First-principles data

DFT (r2SCAN) gives triclinic Nb10Ba9O30 [P-1, #2] a shear modulus of 104 GPa and a Young's modulus of 263 GPa.
When Ga (Cmce) is measured, the mean surface energy is 0.77 J/m² (293 K). DFT (r2SCAN) gives orthorhombic Ga (100) [Cmce, #64] a surface energy of 0.60 J/m2.
DFT (r2SCAN) gives hexagonal AuLaO2 (10-11) [P6_3/mmc, #194] a surface energy of 0.81 J/m2.
hybrid DFT (HSE06) gives hexagonal ScI3 [P6_3/mmc, #194] a calculated band gap of 2.31 eV.